Simulation summary

Calculations on an O atom (bonded to 1 In, 2 Ga and 1 Zn; 3.13 Å from the defect) at an O vacancy (charge 0; the missing O was bonded to 3 In and 1 Ga; nearest metals In at 1.8 Å, In at 2.0 Å, In at 2.2 Å, Ga at 2.4 Å and Ga at 3.3 Å) in InGaZnO4 with an amorphous structure with HSE06 on r²SCAN geometries (remark: such values missed their lab check; a learned potential made the glass) yield a NQCC C_Q for ¹⁷O of 2.46 MHz.